Li2Al2GeTe6 in I-42d | r²SCAN | electronic permittivity by r2SCAN 7.24